Computed values

Crystal  Space group  Case  Theory  Result
Sc3Al2N5  R-3m  +3% biaxial strain in the (0001) plane, other dimensions held  CHGNet 0.3.0+D3(BJ) (machine-learned potential)  lowest zone-centre optic mode frequency (negative when imaginary) -46.83 cm-1
Rb3NbO4  Imm2  -  PBEsol  lowest zone-centre optic mode frequency (negative when imaginary) -77.10 cm-1; average high-frequency dielectric constant 2.718; static refractive index n(0) averaged over directions 1.649
RuRhGa2  P4/mmm  -  PET-OMat-S (machine-learned potential)  lowest zone-centre optic mode frequency (negative when imaginary) 101.8 cm-1
ZrTi4VN6  R3  -  PBEsol  lowest zone-centre optic mode frequency (negative when imaginary) 203.6 cm-1; phonon-limited basal-plane resistivity at 300 K 56.99 μΩ-cm; c-axis resistivity due to electron-phonon scattering at 300 K 18.16 μΩ-cm; electron-phonon interaction constant lambda 0.401; average distance an electron travels between collisions at 300 K 4.965 nm
YScAl2N4  C2/m  -1.2% biaxial strain in the (010) plane  r2SCAN  lowest zone-centre optic mode frequency (negative when imaginary) 197.5 cm-1; average high-frequency dielectric constant 7.148; static refractive index n(0) averaged over directions 2.674
stannite Cu2CdSiTe4  I-42m  +1% biaxial strain in the (001) plane  HSE06  lowest zone-centre optic mode frequency (negative when imaginary) 45.18 cm-1
TaZr2CN2  Imm2  -  PBEsol  lowest zone-centre optic mode frequency (negative when imaginary) 138.3 cm-1
BeCd3Se2Te2  Pmm2  on the lattice of BeMg3Se2Te2  HSE06  lowest zone-centre optic mode frequency (negative when imaginary) 25.35 cm-1